Within PBEsol, Cs2AgTlCl4F2 (I4/mmm, No. 139) (remark: doubtful: the cell and its end members may not have kept one structure) is found to have an energy of mixing from Cs2AgTlF6 and Cs2AgTlCl6 in the Fm-3m structure of 21.95 meV/atom.
Cs2AgTlCl2F4 (I4/mmm, No. 139) was studied in r2SCAN+SOC (remark: doubtful: the cell and its end members may not have kept one structure), where its energy of mixing from Cs2AgTlF6 and Cs2AgTlCl6 in the Fm-3m structure equals 53.35 meV/atom.
Cs2AgTlCl5F (I4mm, No. 107) was studied in r2SCANh (remark: doubtful: the cell and its end members may not have kept one structure), where its energy of mixing from Cs2AgTlF6 and Cs2AgTlCl6 in the Fm-3m structure equals 17.31 meV/atom.